Computed values

single Ru adatom at a B step (with a triangular microfacet) of Ru(0001), with Mn in every third edge site | DFT (PBEsol) (remark: functionals disagree on its spin; the added element's arrangement is assumed) | distance to the nearest Ru atom at the step's foot 2.47 Å | QTAIM charge at the foot of the step -0.07 e | Hirshfeld local magnetic moment magnitude at the bottom of the step 0.06 μ_B